Calculated properties

HSE06 run on alpha-quartz SiO2, Au-on-Si substitution, charge 0, spin 1/2, about C1 symmetry, nucleus: O with 1 Si at 1.65 Å and 1 Au at 1.88 Å, with the most spin (remark: the sign means little, as η is near 1) finished: electric quadrupole interaction constant eQV_zz/h of O-17 = -8.05 MHz, EFG asymmetry parameter η = 0.95
r2SCAN on HSE06 geometries run on monoclinic HfO2, O-O pair (O_i–O_i), charge -1, spin 1/2, about C1 symmetry, nucleus: O with 1 O at 2.01 Å and 3 Hf at 2.08 to 2.25 Å, 2.01 Å from the atom with the most spin (remark: this charge is never the stable one) finished: electric quadrupole interaction constant eQV_zz/h of O-17 = -4.23 MHz, site spin magnetisation (Voronoi-cell integration) = 0.403 electrons